Simulation summary

## OH-terminated α-quartz SiO2(0001) (geminal silanols, 9.7 OH/nm²), etch step (*O)SiCl3 + HCl(g) + H2O(g) → *OH + H2O(g) + SiCl4(g) (HCl breaking the last Si-O back bond, with H2O as the proton's relay; once the site has reacted with 1 HCl), lateral cell size: 1.44 nm²
rev-vdW-DF2//r²SCAN+rVV10 results
remark: not checked against measurements; a proton is already shared or passed in the adsorbed state
total adsorption energy of the two co-adsorbed reactants (negative for exothermic adsorption): -1.10 eV

## monoclinic HfO2, Sn-for-Hf substitution complexed with a Nb-for-Hf substitution, charge -2, spin 1/2, about C1 symmetry, nucleus: O with 1 Nb at 2.04 Å and 2 Hf at 2.07 to 2.13 Å, 2.04 Å from the atom with the most spin
r²SCAN on HSE06 geometries results
remark: in a test radical the isotropic part was over 25% off the all-electron value
a_iso(¹⁷O): -0.70 MHz
axial component of the ¹⁷O hyperfine tensor, (A∥ − A_iso)/2: -3.76 MHz